Calculated properties

When the reaction SiF3I* → SiF2I* + F* on Si-terminated C54-TiSi2(111) is calculated with RPBE//rev-vdW-DF2 (remark: a lower path, on which other bonds change too, may exist; only an estimate, as no saddle converged), the energy of the transition state relative to the gas-phase reactant is 1.09 eV.
We ran optB88-vdW//rev-vdW-DF2 on the CuAl₂(001) surface reaction AlCl₃* → AlCl₂* + Cl* (θ phase, Al-terminated slab, 21.9 at./nm² of preadsorbed Cu) (1.46 nm² surface supercell) (remark: the same calculation in rev-vdW-DF2 missed its lab check on clean surfaces' barriers; the layer has a lower arrangement that the search missed; the barrier may be too high, as the path starts above the reactants' lowest state; the saddle has no imaginary mode on a rigid slab; the surface itself rearranges; counts from the reactant's rearranged layer; the top may be too high, as its layer is in a higher form than the reactant's; the layer is metastable; the saddle is mainly another motion than the bond's breaking) and found that its energy of the transition state relative to the gas-phase reactant is -1.50 eV and its energy of the transition state less that on the clean surface, both relative to the gas is 0.14 eV.
We ran rev-vdW-DF2 on the loss of one I atom from adsorbed AlHI₂ to the Al/Co-terminated CoAl(110) surface, leaving AlHI* and I* (remark: this method missed its lab check; the barrier may be too low, as DFT didn't follow the whole path) and found that its energy of the transition state relative to the gas-phase reactant is -3.27 eV.
We ran RPBE//rev-vdW-DF2 on the reaction Ti(C6H6)2* → Ti(cyclo[CCHCHCHCHCH])(C6H6)* + H* on Al-terminated Al3Ti(110) (remark: the barrier may be too low, as DFT didn't follow the whole path) and found that its energy of the transition state relative to the gas-phase reactant is 1.02 eV.
When the reaction Ru(PhEt)(chd)* → Ru(cyclo[C(CHCH3)CHCHCHCHCH])(chd)* + H* on Ru(0001) precovered with 0.6 PhEt per nm² (1.59 nm² cell, PhEt: ethylbenzene, chd: 1,3-cyclohexadiene) is calculated with r2SCAN+rVV10//rev-vdW-DF2 (remark: the same calculation in rev-vdW-DF2 missed its lab check on clean surfaces' barriers; any barrier to entering the layer is left out), the energy of the transition state relative to the gas-phase reactant is -1.75 eV.
We ran rev-vdW-DF2 on the reaction BH2I* → BHI* + H* on Mo(111) (remark: this method missed its lab check; the path may rise further; only an estimate, as no saddle converged; a reactant or product has no intact minimum; further bonds break past the saddle) and found that its energy of the transition state relative to the gas-phase reactant is -0.60 eV.
We ran RPBE//rev-vdW-DF2 on the loss of one Cl atom from adsorbed SiCl₄ to the Ni/Si-terminated NiSi(111) surface, leaving SiCl₃* and Cl* and found that its energy of the transition state relative to the gas-phase reactant is 1.05 eV.
We ran r2SCAN+rVV10//rev-vdW-DF2 on the reaction RhCl(CO)2* → RhCl(CO)* + CO* on Rh(111) precovered with 6.0 Cl per nm² (1.01 nm² cell) (remark: the same calculation in rev-vdW-DF2 missed its lab check on clean surfaces' barriers; any barrier to entering the layer is left out; the slab's lower magnetic state isn't used) and found that its energy of the transition state relative to the gas-phase reactant is -2.11 eV.